DFT results

* rock-salt PbSe, K interstitial (Kᵢ): r2SCAN+rVV10 (remark: the guest may have taken a host atom's site) distance between K and its nearest neighbor Se in the +1 charge state 3.07 angstrom